CoNi3GaGe3 (cobalt nickel gallium germanide) (Pmn21); r2SCAN (remark: the magnetic order is undecided); largest atomic moment: 0.46 μB; magnetisation: 0.04 T; size of the spin polarisation at Fermi level: 14 %; lead of parallel spins over the best other order: 0.0 meV per magnetic atom